With DFT (PBEsol), we obtain for $\mathrm{Se_{S}}$ (3-fold site) in LiMn$_{3}$S$_{4}$F$_{2}$ (P$\bar{3}$m1) (1 in 12) (remark: doubtful: it includes the strain energy of another functional's geometry) an energy of substitution of 0.3 eV.

With DFT (PBEsol), we obtain for $\mathrm{Gd_{La}}$ in LaY$_{2}$Ni$_{4}$Zn$_{2}$ (C2/m) (1 in 4) an energy of substitution of -0.1 eV.

With r2SCAN meta-GGA, we obtain for $\mathrm{Si_{P}}$ in SrGe$_{2}$P$_{2}$ (R$\bar{3}$m) (1 in 14) (remark: doubtful: it includes the strain energy of another functional's geometry) an energy of substitution of 1.0 eV.

With BEEF-vdW, we obtain for B substituting for Se (site 1 of 2) in GaSe (P-6m2) (1 in 16) an energy of substitution of 4.0 eV.